First-principles data

Q: What does PBEsol on r²SCAN geometries give for Ru-for-W substitution in amorphous W₃₉Si₂₃N₃₈ (averaged over sites) (remark: not checked against measurements; a learned potential made the glass; some hops differ from the host atom's; sites were chosen for an easy hop of the host's atom)?
A: The defect-pair binding energy with a neighbouring V_W (positive: attractive, negative: repulsive) is 0.07 eV and the Q − Q_self for the vacancy hop, with W as the self-diffusing atom (barrier difference less binding) is -0.15 eV.

Q: What does RPBE on r²SCAN geometries give for Ti-for-W substitution in amorphous W₆₄B₂₀N₁₆ (averaged over sites) (remark: not checked against measurements; a learned potential made the glass; sites were chosen for an easy hop of the host's atom)?
A: The defect-pair binding energy with a neighbouring V_W (positive: attractive, negative: repulsive) is 0.34 eV.

Q: What does RPBE on r²SCAN geometries give for K-for-W substitution in amorphous W₆₄B₂₀N₁₆ (averaged over sites) (remark: not checked against measurements; a learned potential made the glass; only 1 site gave a value; sites were chosen for an easy hop of the host's atom)?
A: The defect-pair binding energy with a neighbouring V_W (positive: attractive, negative: repulsive) is 1.34 eV.

Task: estimate the PBEsol on r²SCAN geometries result for B on W's site in amorphous W39Si23N38 (mean over sites) (remark: not checked against measurements; a learned potential made the glass; some hops differ from the host atom's; only 1 site gave a value; sites were chosen for an easy hop of the host's atom).
Answer: defect-pair binding energy with a neighbouring V_W (positive: attractive, negative: repulsive) 0.10 eV and Q − Q_self for the vacancy hop, with W as the self-diffusing atom (barrier difference less binding) -0.25 eV

Task: estimate the r2SCAN result for Ge-for-W substitution in amorphous W₄N (averaged over sites) (remark: not checked against measurements; a learned potential made the glass; sites were chosen for an easy hop of the host's atom).
Answer: defect-pair binding energy with a neighbouring V_W (positive: attractive, negative: repulsive) 0.28 eV, vacancy-mediated migration barrier into an adjacent W vacancy 0.46 eV and Q − Q_self for the vacancy hop, with W as the self-diffusing atom (barrier difference less binding) -0.69 eV

Task: estimate the r2SCAN result for Na-for-W substitution in amorphous W₃₆Si₁₄N₅₀ (averaged over sites) (remark: not checked against measurements; a learned potential made the glass; only 1 site gave a value; sites were chosen for an easy hop of the host's atom).
Answer: defect-pair binding energy with a neighbouring V_W (positive: attractive, negative: repulsive) 0.52 eV and Q − Q_self for the vacancy hop, with W as the self-diffusing atom (barrier difference less binding) -0.90 eV

Q: What does r2SCAN give for Y-for-W substitution in amorphous W₂N (averaged over sites) (remark: not checked against measurements; a learned potential made the glass; only 2 sites gave a value; sites were chosen for an easy hop of the host's atom)?
A: The defect-pair binding energy with a neighbouring V_W (positive: attractive, negative: repulsive) is 0.94 eV.

Task: estimate the RPBE on r²SCAN geometries result for Hf-for-W substitution in amorphous W₆₄B₂₀N₁₆ (averaged over sites) (remark: not checked against measurements; a learned potential made the glass; some hops differ from the host atom's; sites were chosen for an easy hop of the host's atom).
Answer: defect-pair binding energy with a neighbouring V_W (positive: attractive, negative: repulsive) 0.93 eV

Task: estimate the PBEsol on r²SCAN geometries result for Be-for-W substitution in amorphous W₃₉Si₂₃N₃₈ (averaged over sites) (remark: not checked against measurements; a learned potential made the glass; some hops differ from the host atom's; only 2 sites gave a value; sites were chosen for an easy hop of the host's atom).
Answer: defect-pair binding energy with a neighbouring V_W (positive: attractive, negative: repulsive) 0.02 eV and Q − Q_self for the vacancy hop, with W as the self-diffusing atom (barrier difference less binding) -1.13 eV